DFT results

Calculations on HfW3C2 (P63/mmc) (+2% biaxial strain in the (0001) plane, other dimensions held) with LAK yield a density of states within about 0.4 eV of the Fermi level of 0.703 states/eV per atom.
With optB88-vdW, we obtain for Th₂Sn (I4/mcm) a calculated band gap of 0.00 eV.